DFT results

fcc Cu(111)/TiC(001)/fcc Cu(111) junction with 4 atomic layers of rock-salt TiC, stack listed bottom to top, 5:3:5 surface unit cells, maximum strain 1.8%, twist between close-packed rows of successive crystals 14° then 14°, leads aligned
functional: r2SCAN
remark: an idealized interface
d<sub>int</sub> (TiC to upper Cu): 1.96 angstrom
shortest C-Cu distance across the top TiC/Cu interface: 1.93 angstrom
shortest Ti-Cu distance across the top TiC/Cu interface: 2.74 angstrom

wurtzite-structure AlN containing 8.33 at.% lithium and 16.7 at.% titanium relative to total cations, fully relaxed, single Al<sub>36</sub>Ti<sub>8</sub>Li<sub>4</sub>N<sub>48</sub> SQS
functional: r2SCAN+rVV10
effective CN of Al: 3.9
average bond length of Al: 1.889 angstrom
effective CN of Ti: 3.9
average bond length of Ti: 1.918 angstrom
effective CN of Li: 3.9
average bond length of Li: 2.034 angstrom

hydrogenated amorphous silicon carbide (SiC:H) with 42% H (modelled as Si40C44H60), one N2 molecule, at one cell's bottleneck, in a ring of 9 Si and 9 C atoms, centred 1.51 Å from the nearest atom of the undisturbed glass, closest contact N to H 1.86 Å
functional: PBE0-D3(BJ) on r2SCAN+rVV10 geometries
remark: not checked against measurements; the glass is a bond-switching model; the top is approximate, as no saddle converged
permeation barrier (highest point on the lowest-barrier path through the glass, relative to the free gas): 1.88 eV
migration barrier from the lowest-energy site to the highest saddle point on the most favorable path through the glass: 2.20 eV

freestanding (011)-oriented antipolar Pbca Hf<sub>0.5</sub>Zr<sub>0.5</sub>O<sub>2</sub> thin film with a thickness of 5 cation layers, indices based on a 10.0 × 5.2 × 5.1 Å unit cell, layered Hf/Zr ordering, bare surfaces
functional: one-shot HSE06 on r2SCAN+rVV10 orbitals and geometries
remark: this method missed its lab check; it may have no barrier to the lower form; only metastable; the k-mesh can miss a band edge
bulk-based ionization potential (IP) of the surface with higher E<sub>vac</sub>: 7.86 eV
E<sub>vac</sub> − E<sub>VBM</sub>(bulk) on the side with the lower vacuum level: 7.29 eV

Ru(0001) with a quarter monolayer of atomic oxygen adsorbed at hcp hollows in a (2×2) arrangement, C atom (bonded to 3 H and C; one of 3 alike) of intact adsorbed tBuOH, at a coverage of 0.99/nm²
functional: r2SCAN ΔSCF on r2SCAN+rVV10 geometries
remark: its lab check passed, but had no case like this; the hole is probably overscreened in this small cell
binding energy E<sub>b</sub> of the carbon 1s level with respect to the Fermi energy after calibration to one experimental line: 284.81 eV

antipolar orthorhombic Pbca HfO<sub>2</sub> with a silicon cation fraction of 6.25%, -1% biaxial strain relative to the polar phase's (111) plane, lowest-energy orientation for this phase, one Hf<sub>30</sub>Si<sub>2</sub>O<sub>64</sub> SQS cell
functional: LDA
remark: not checked against measurements
energy referenced to the polar Pca21 film: 0.9 meV per formula unit

wurtzite BeO with Zn on 4.17% of the cation sites, stress-free, one quasi-random Be46Zn2O48 cell
functional: r2SCAN
remark: not checked against measurements
ε<sub>11</sub>^S (static, ⊥ c): 6.92
clamped static relative permittivity along the c axis: 7.70
ε∞ (E ⊥ c): 2.99
electronic contribution-only relative permittivity ε<sub>∞</sub>,33, 3 ∥ c: 3.05

c-boron nitride, point defect Mn<sub>B</sub>, ground-state structure at each charge state q
functional: HSE06
remark: the spin is unsure; not checked against measurements
Fermi level above E<sub>V</sub> at which the stable charge state changes between 0 and -1, for a hydrostatic volume change of -1.5%: 2.958 eV
Fermi level above E<sub>V</sub> at which the stable charge state changes between 0 and -1, for a hydrostatic volume change of +1.5%: 2.846 eV
thermodynamic transition level 0/-1 above the valence band edge for -2% biaxial strain on (001), in the most stable defect orientation: 3.003 eV
thermodynamic transition level 0/-1 above the valence band edge for +2% biaxial strain on (001), in the most stable defect orientation: 2.781 eV
ε(0/-1) − E<sub>VBM</sub> for the lowest-energy orientation under [110] uniaxial stress at -1% strain: 2.915 eV
ε(0/-1) − E<sub>VBM</sub> for the lowest-energy orientation under [110] uniaxial stress at +1% strain: 2.879 eV